| Formula | Case | Functional | Remark | Log10 of the rate constant of crossing the barrier in s⁻¹ (100 °C) | Log10 of the rate constant of crossing the barrier in s⁻¹ (200 °C) | Log10 of the rate constant of crossing the barrier in s⁻¹ (300 °C) | Log10 of the rate constant of crossing the barrier in s⁻¹ (400 °C) |
|---|---|---|---|---|---|---|---|
| a-SiO₂ surface, OH coverage 4.1 nm⁻² | reaction O-H* + O-SiF3* → (O)2SiF2* + HF (later ligand exchange; following O-H* + SiF4 → O-SiF3* + HF; the grafted Si is bonded to one O of the surface), periodic surface cell, 1.45 nm² | transition-state theory on HSE06-D3(BJ)//r2SCAN+rVV10 | r2SCAN+rVV10 missed its lab check on barriers; a higher saddle may lie on the way; one patch of a glass that a learned potential made | -1.0 | 1.5 | 3.1 | 4.2 |